PET-MAD-S 1.6 (machine-learned potential) predicts that CuAgCd2Ga2Se6 (space group P1) has a bulk modulus of 54 GPa. PET-OMat-S (machine-learned potential) predicts that orthorhombic VWRhPt (space group Pmmm) has a bulk modulus of 260 GPa. LDA gives orthorhombic H5NCl2 (space group Imm2) a bulk modulus of 22 GPa. r2SCAN gives hexagonal Mo2Cu3Ni (space group P-6m2) a bulk modulus of 199 GPa. PBEsol gives K2Sb2SSe3 (space group P1) a bulk modulus of 16 GPa. PBEsol gives orthorhombic Mg4Al (space group Immm) a bulk modulus of 43 GPa. PBEsol predicts that orthorhombic ZnCd3Se2Te2 (space group Amm2) has a bulk modulus of 48 GPa. PBEsol gives Nb6Cd3Ag (space group Amm2) a bulk modulus of 130 GPa. HSE06 gives tetragonal BaCa2Al (space group P4/mmm) a bulk modulus of 18 GPa. PBEsol gives AuGaS2 (space group R-3m) a bulk modulus of 80 GPa. SevenNet-0 (machine-learned potential) predicts that Cu3ZnN (space group Pm-3m) has a bulk modulus of 128 GPa. PET-OMAD-S (machine-learned potential) gives RbIrS2 (space group R-3m) a bulk modulus of 79 GPa. r2SCAN+D3(BJ) predicts that hexagonal ordered MoSe1.5Te0.5 (space group P-6m2) has a bulk modulus of 49 GPa. PET-OMat-S (machine-learned potential) predicts that rhombohedral Cu3InSnSe2 (space group R-3m) has a bulk modulus of 46 GPa. HSE06 gives rhombohedral Ti2FeB6 (space group R-3m) a bulk modulus of 251 GPa. GAM gives CsRb4AgO2Te (space group P4/mmm) a bulk modulus of 18 GPa.